Computed values

At the r²SCAN level, KHg(OCN)3(210) surface in Pnma shows an IP of 6.25 eV.
At the PBEsol+U, on the structure from r2SCAN+U level, Co2Te3O8 in C2/c shows an ion-clamped dielectric constant of 4.69.